{"formula": "Mo4VGeB2", "sg": "I4/mcm", "xc": "r2SCAN meta-GGA", "calculated density [g/cc]": 8.79, "signed distance to the hull of all other phases (positive above) [meV atom⁻¹]": -11, "cohesive energy per atom [eV atom⁻¹]": 5.89, "total density of states (TDOS) at E_F [per eV per atom]": 0.55}
{"formula": "Mn2Sc Laves phase", "xc": "DFT (PBE)", "calculated density [g/cc]": 6.12, "signed distance to the hull of all other phases (positive above) [meV atom⁻¹]": -79, "cohesive energy per atom [eV atom⁻¹]": 4.11, "total density of states (TDOS) at E_F [per eV per atom]": 0.98}
{"formula": "MnLiP2O7", "sg": "P21", "xc": "r²SCAN+U", "calculated density [g/cc]": 3.03, "signed distance to the hull of all other phases (positive above) [meV atom⁻¹]": -8}
{"formula": "RhBO3", "sg": "R-3c", "xc": "r2SCAN meta-GGA", "calculated density [g/cc]": 5.96, "signed distance to the hull of all other phases (positive above) [meV atom⁻¹]": -39, "cohesive energy per atom [eV atom⁻¹]": 5.79}
{"formula": "PbZr2N", "sg": "P63/mmc", "xc": "r2SCAN meta-GGA", "calculated density [g/cc]": 9.35, "signed distance to the hull of all other phases (positive above) [meV atom⁻¹]": 36, "cohesive energy per atom [eV atom⁻¹]": 5.85, "total density of states (TDOS) at E_F [per eV per atom]": 0.45}
{"formula": "SnNiF6", "sg": "R-3", "xc": "r²SCAN+U", "calculated density [g/cc]": 4.68, "signed distance to the hull of all other phases (positive above) [meV atom⁻¹]": -72}
{"formula": "Cs2K2Ti3F13", "sg": "P4/mmm", "xc": "r²SCAN+U", "calculated density [g/cc]": 3.37, "signed distance to the hull of all other phases (positive above) [meV atom⁻¹]": 96}
{"formula": "Pb2Na2S3", "sg": "C2/c", "xc": "r²SCAN+rVV10", "calculated density [g/cc]": 4.96, "signed distance to the hull of all other phases (positive above) [meV atom⁻¹]": 23, "cohesive energy per atom [eV atom⁻¹]": 3.43}
{"formula": "Th3MgRh2Pb3", "sg": "P63mc", "xc": "r2SCAN meta-GGA", "calculated density [g/cc]": 10.71, "signed distance to the hull of all other phases (positive above) [meV atom⁻¹]": 33, "cohesive energy per atom [eV atom⁻¹]": 4.92, "total density of states (TDOS) at E_F [per eV per atom]": 0.06}
{"formula": "orthorhombic perovskite CaCsI3", "xc": "r²SCAN+rVV10", "calculated density [g/cc]": 4.13, "signed distance to the hull of all other phases (positive above) [meV atom⁻¹]": 15, "cohesive energy per atom [eV atom⁻¹]": 3.31, "experimental value": "density 4.1 g/cm³ (single crystal)"}
{"formula": "ZrH2Si2O5", "sg": "C2", "xc": "r²SCAN+rVV10", "calculated density [g/cc]": 2.43, "signed distance to the hull of all other phases (positive above) [meV atom⁻¹]": 209, "cohesive energy per atom [eV atom⁻¹]": 5.79}
{"formula": "CrMoO4", "sg": "Pnc2", "xc": "r²SCAN+U", "calculated density [g/cc]": 5.58}
{"formula": "RhAsS", "sg": "P213", "xc": "r2SCAN meta-GGA", "calculated density [g/cc]": 7.11, "signed distance to the hull of all other phases (positive above) [meV atom⁻¹]": 7, "cohesive energy per atom [eV atom⁻¹]": 4.49, "experimental value": "RhAsS (pyrite type, Pa-3): density 7.22 g/cm³ (298 K, X-ray density)"}
{"formula": "Bi2Ge2Te5", "sg": "P3m1", "xc": "r²SCAN+D4", "calculated density [g/cc]": 7.03, "experimental value": "Bi2Ge2Te5 (trigonal, P-3m1): density 7.17 g/cm³ (293 K, from X-ray cell)"}
{"formula": "IrK2F6", "sg": "P-3m1", "xc": "r2SCAN meta-GGA", "calculated density [g/cc]": 4.83, "signed distance to the hull of all other phases (positive above) [meV atom⁻¹]": -71, "cohesive energy per atom [eV atom⁻¹]": 3.99}
{"formula": "Y5Bi3F", "sg": "P63/mcm", "xc": "r2SCAN meta-GGA", "calculated density [g/cc]": 7.89, "cohesive energy per atom [eV atom⁻¹]": 4.45, "total density of states (TDOS) at E_F [per eV per atom]": 0.476}
{"formula": "CrMnO4", "sg": "P21/c", "xc": "r²SCAN+rVV10", "calculated density [g/cc]": 5.13, "signed distance to the hull of all other phases (positive above) [meV atom⁻¹]": 18, "cohesive energy per atom [eV atom⁻¹]": 5.24}
{"formula": "Ni2CrTiO6", "sg": "R3", "xc": "r2SCAN meta-GGA", "calculated density [g/cc]": 5.37, "signed distance to the hull of all other phases (positive above) [meV atom⁻¹]": 22, "cohesive energy per atom [eV atom⁻¹]": 5.56}
{"formula": "cubic K3Sb", "xc": "DFT (PBE)", "calculated density [g/cc]": 2.54, "cohesive energy per atom [eV atom⁻¹]": 1.72, "experimental value": "density 2.59 g/cm³ (cubic, BiF3 type, X-ray density)"}
{"formula": "Mg(OH)2·H2O", "sg": "C2", "xc": "r²SCAN+rVV10", "calculated density [g/cc]": 2.05, "cohesive energy per atom [eV atom⁻¹]": 4.02}
{"formula": "Ni4La3CaO12", "sg": "Im-3", "xc": "r2SCAN meta-GGA", "calculated density [g/cc]": 6.70, "signed distance to the hull of all other phases (positive above) [meV atom⁻¹]": 33, "cohesive energy per atom [eV atom⁻¹]": 5.64, "total density of states (TDOS) at E_F [per eV per atom]": 0.09}
{"formula": "Ag3IBr2", "sg": "Pmmm", "xc": "r²SCAN+rVV10", "calculated density [g/cc]": 6.74, "cohesive energy per atom [eV atom⁻¹]": 2.69}
{"formula": "Ni2ZrSi2", "sg": "I4/mmm", "xc": "r2SCAN meta-GGA", "calculated density [g/cc]": 6.48, "signed distance to the hull of all other phases (positive above) [meV atom⁻¹]": -48, "cohesive energy per atom [eV atom⁻¹]": 5.71, "total density of states (TDOS) at E_F [per eV per atom]": 0.51}
{"formula": "CoZrAs", "sg": "Pnma", "xc": "r2SCAN meta-GGA", "calculated density [g/cc]": 8.29, "signed distance to the hull of all other phases (positive above) [meV atom⁻¹]": 35, "cohesive energy per atom [eV atom⁻¹]": 5.28, "total density of states (TDOS) at E_F [per eV per atom]": 0.16}